| compound | system | functional | remark | result |
|---|---|---|---|---|
| dissociation of [Ru(C2O4)2(H2O)2]⁻ into [Ru(C2O4)2(OH)(H2O)]²⁻ and H⁺ in water | ligand, in any protonation state: oxalate | ωB97M-V/C-PCM//B3LYP-D4 with no outer waters and a literature proton hydration energy | the same calculation in ωB97M-V/SMD missed its lab check | pKa at 25 °C 3.2 |
| [Au(C3H3O4)(OH)(H2O)2]⁺ = [Au(C3H2O4)(OH)(H2O)] + H2O + H⁺ (aqueous) | ligand, in any protonation state: malonate | r2SCAN-D4/SMD//B3LYP-D4 with 12 explicit outer waters | the same calculation in ωB97M-V/SMD missed its lab check; the method's mean absolute error on like measurements is 2.6 log units | pKa at 25 °C -0.4 |
| the aqueous equilibrium [AsO2(C2H3O2)(OH)]⁻ ⇌ [AsO3(C2H3O2)]²⁻ + H⁺ | ligand, in any protonation state: acetate | r2SCAN-D4/SMD//B3LYP-D4 with no outer waters and a literature proton hydration energy | the same calculation in ωB97M-V/SMD missed its lab check; the method's mean absolute error on like measurements is 4.0 log units | pKa at 25 °C 12.7 |
| aqueous-phase deprotonation [Y(C4H5O6)(H2O)6]²⁺ → [Y(C4H4O6)(H2O)5]⁺ + H⁺ + H2O | ligand, in any protonation state: L-tartrate | r2SCAN-D4/SMD//B3LYP-D4 with no outer waters and a literature proton hydration energy | the same calculation in ωB97M-V/SMD missed its lab check; the method's mean absolute error on like measurements is 4.0 log units | pKa at 25 °C 0.4 |
| [Ru(C2HO4)(H2O)5]⁺ = [Ru(C2O4)(H2O)4] + H2O + H⁺ (aqueous) | ligand, in any protonation state: oxalate | r2SCAN-D4/SMD//B3LYP-D4 with 12 explicit outer waters | the same calculation in ωB97M-V/SMD missed its lab check; the method's mean absolute error on like measurements is 2.6 log units | pKa at 25 °C 0.4 |
| [Cd(C3H3O4)(H2O)5]⁺(aq) + H2O(aq) ⇌ [Cd(C3H2O4)(H2O)6](aq) + H⁺(aq) | ligand, in any protonation state: malonate | r2SCAN-D4/SMD//B3LYP-D4 with 12 explicit outer waters | the same calculation in ωB97M-V/SMD missed its lab check; the method's mean absolute error on like measurements is 2.6 log units | pKa at 25 °C 3.6 |
| [Cd(C2H4NO2)(H2O)4]⁺(aq) + H2O(aq) ⇌ [Cd(C2H4NO2)(OH)(H2O)4](aq) + H⁺(aq) | ligand, in any protonation state: glycinate | ωB97M-V/SMD//B3LYP-D4 with no outer waters and a literature proton hydration energy | this method missed its lab check; the method's mean absolute error on like measurements is 4.1 log units | pKa at 25 °C 14.8; standard Gibbs energy of reaction at 25 °C 84.2 kJ/mol |
| the aqueous equilibrium [Hg(C3H4N2)(H2O)5]²⁺ ⇌ [Hg(C3H4N2)(OH)(H2O)]⁺ + 3 H2O + H⁺ | ligand, in any protonation state: pyrazole | r2SCAN-D4/SMD//B3LYP-D4 with no outer waters and a literature proton hydration energy | the same calculation in ωB97M-V/SMD missed its lab check; the method's mean absolute error on like measurements is 4.0 log units | pKa at 25 °C -4.2 |
| the aqueous equilibrium [Cr(NH2OH)(H2O)5]³⁺ ⇌ [Cr(NH2OH)(OH)(H2O)4]²⁺ + H⁺ | ligand, in any protonation state: hydroxylamine | PBE0-D3(BJ)/SMD//B3LYP-D4 with 12 explicit outer waters | the same calculation in ωB97M-V/SMD missed its lab check; the method's mean absolute error on like measurements is 2.2 log units | pKa at 25 °C 0.1 |
| the aqueous equilibrium [Co(C2H5O7P2)(H2O)3] ⇌ [Co(C2H4O7P2)(H2O)3]⁻ + H⁺ | ligand, in any protonation state: 1-hydroxyethane-1,1-diphosphonate | ωB97M-V/C-PCM//B3LYP-D4 with no outer waters and a literature proton hydration energy | the same calculation in ωB97M-V/SMD missed its lab check; a ligand is largely a radical, so the oxidation state is only formal | pKa at 25 °C 1.5 |
| the aqueous equilibrium [Hg(C2H3N3)(H2O)5]²⁺ ⇌ [Hg(C2H3N3)(OH)(H2O)]⁺ + 3 H2O + H⁺ | ligand, in any protonation state: 1,2,4-triazole | ωB97M-V/C-PCM//B3LYP-D4 with no outer waters and a literature proton hydration energy | the same calculation in ωB97M-V/SMD missed its lab check | pKa at 25 °C -4.0 |
| the aqueous equilibrium [Mg(C2H4NO2)(H2O)4]⁺ ⇌ [Mg(C2H4NO2)(OH)(H2O)3] + H⁺ | ligand, in any protonation state: glycinate | PBE0-D3(BJ)/SMD//B3LYP-D4 with 12 explicit outer waters | the same calculation in ωB97M-V/SMD missed its lab check; the method's mean absolute error on like measurements is 2.2 log units | pKa at 25 °C 8.8 |
| uptake of one H2O molecule by [Ru(C3H2O4)(H2O)4](aq) yielding [Ru(C3H2O4)(OH)(H2O)4]⁻(aq) plus H⁺(aq) | ligand, in any protonation state: malonate | ωB97M-V/SMD//B3LYP-D4 with 12 explicit outer waters | this method missed its lab check; the method's mean absolute error on like measurements is 1.6 log units | pKa at 25 °C 13.6; standard Gibbs energy of reaction at 25 °C 77.7 kJ/mol |
| the aqueous equilibrium [Pt(C2O4)(H2O)2] ⇌ [Pt(C2O4)(OH)(H2O)]⁻ + H⁺ | ligand, in any protonation state: oxalate | PBE0-D3(BJ)/SMD//B3LYP-D4 with 12 explicit outer waters | the same calculation in ωB97M-V/SMD missed its lab check; the method's mean absolute error on like measurements is 2.2 log units | pKa at 25 °C 4.8 |
| aqueous equilibrium [Ag(SO4)(H2O)3]⁻ ⇌ [Ag(SO4)(OH)]²⁻ + 2 H2O + H⁺ | ligand, in any protonation state: sulfate | ωB97M-V/C-PCM//B3LYP-D4 with no outer waters and a literature proton hydration energy | the same calculation in ωB97M-V/SMD missed its lab check; a structure keeps a stray imaginary mode | pKa at 25 °C 14.3 |
| the aqueous equilibrium [Pb(C4H5O6)(H2O)4]⁺ ⇌ [Pb(C4H4O6)(H2O)] + 3 H2O + H⁺ | ligand, in any protonation state: L-tartrate | PBE0-D3(BJ)/SMD//B3LYP-D4 with no outer waters and a literature proton hydration energy | the same calculation in ωB97M-V/SMD missed its lab check; the method's mean absolute error on like measurements is 4.1 log units | pKa at 25 °C -0.5 |
| [Sc(C2H5NO2)(OH)(H2O)4]2+ = [Sc(C2H4NO2)(OH)(H2O)4]+ + H+ (aqueous) | ligand, in any protonation state: glycinate | LC-ωPBE-D3(BJ)/SMD//B3LYP-D4 with no outer waters and a literature proton hydration energy | the same calculation in ωB97M-V/SMD missed its lab check; the method's mean absolute error on like measurements is 4.1 log units | pKa at 25 °C 4.7 |
| [Ba(C2H7O7P2)(H2O)6]⁺(aq) + H2O(aq) ⇌ [Ba(C2H6O7P2)(H2O)7](aq) + H⁺(aq) | ligand, in any protonation state: 1-hydroxyethane-1,1-diphosphonate | r2SCAN-D4/SMD//B3LYP-D4 with 12 explicit outer waters | the same calculation in ωB97M-V/SMD missed its lab check; the method's mean absolute error on like measurements is 2.6 log units | pKa at 25 °C -5.3 |
| acid dissociation [Mg(C2H3O2)(H2O)5]⁺ ⇌ [Mg(C2H3O2)(OH)(H2O)4] + H⁺ in water | ligand, in any protonation state: acetate | PBE0-D3(BJ)/SMD//B3LYP-D4 with 12 explicit outer waters | the same calculation in ωB97M-V/SMD missed its lab check; the method's mean absolute error on like measurements is 2.2 log units | pKa at 25 °C 9.0 |
| [Pd(C3H3O4)(H2O)3]⁺ = [Pd(C3H2O4)(H2O)2] + H2O + H⁺ (aqueous) | ligand, in any protonation state: malonate | DLPNO-CCSD(T)/CBS//B3LYP-D4 plus ωB97M-V/SMD solvation with no outer waters and a literature proton hydration energy | the same calculation in ωB97M-V/SMD missed its lab check; the method's mean absolute error on like measurements is 4.4 log units | pKa at 25 °C -4.3 |
| the aqueous equilibrium [LaF2(H2O)6]⁺ ⇌ [LaF2(OH)(H2O)4] + H2O + H⁺ | - | r2SCAN-D4/SMD//B3LYP-D4 with 12 explicit outer waters | the same calculation in ωB97M-V/SMD missed its lab check; the method's mean absolute error on like measurements is 2.6 log units | pKa at 25 °C 10.3 |
| reaction [Ga(C3H4N2)2(H2O)4]³⁺ ⇌ [Ga(C3H4N2)2(OH)(H2O)3]²⁺ + H⁺ in aqueous solution | ligand, in any protonation state: pyrazole | ωB97M-V/SMD//B3LYP-D4 with 12 explicit outer waters | this method missed its lab check; the method's mean absolute error on like measurements is 1.6 log units | pKa at 25 °C 4.1; standard Gibbs energy of reaction at 25 °C 23.2 kJ/mol |
| [Co(C4H4O6)(H2O)4]⁺ = [Co(C4H3O6)(H2O)3] + H2O + H⁺ (aqueous) | ligand, in any protonation state: L-tartrate | ωB97M-V/SMD//B3LYP-D4 with 12 explicit outer waters | this method missed its lab check; the method's mean absolute error on like measurements is 1.6 log units | pKa at 25 °C 2.2; standard Gibbs energy of reaction at 25 °C 12.6 kJ/mol |
| [Pd(C2HO4)(H2O)3]⁺ = [Pd(C2O4)(H2O)2] + H2O + H⁺ (aqueous) | ligand, in any protonation state: oxalate | DLPNO-CCSD(T)/CBS//B3LYP-D4 plus ωB97M-V/SMD solvation with no outer waters and a literature proton hydration energy | the same calculation in ωB97M-V/SMD missed its lab check; the method's mean absolute error on like measurements is 4.4 log units | pKa at 25 °C -8.6 |